First-principles data

formula; space group; method; remark; enthalpy of mixing ΔH_mix from the C2/m end members Ba₆S₅ and Ba₆Se₅ [meV/atom]
monoclinic Ba₆S₂Se₃; No. 5; B3LYP; doubtful: it includes the strain energy of another functional's geometry; 4.563
monoclinic Ba₆SSe₄; No. 12; DFT-PBEsol; -; 2.021